Calculations on a Ga atom (bonded to 4 O at 1.86 to 1.90 Å) in Ga2O3 in the amorphous state (defect-free, quenched sample 1) with r²SCAN with semicore states (remark: such values missed their lab check; a learned potential made the glass) yield a quadrupole coupling C_Q of ⁷¹Ga of 16.2 MHz.
Calculations on a Ga atom (bonded to 4 O; 3.81 Å from the defect) at an O vacancy holding one H (charge +1; as H on metal; the missing O was bonded to 1 In and 2 Zn; nearest metals Zn at 2.0 Å, In at 2.1 Å, Zn at 2.3 Å, Ga at 2.8 Å and Ga at 3.0 Å) in InGaZnO4 in the amorphous state with DFT-r2SCAN (remark: such values missed their lab check; a learned potential made the glass) yield a quadrupole coupling C_Q of ⁷¹Ga of 9.7 MHz and a field-gradient asymmetry η of 0.88.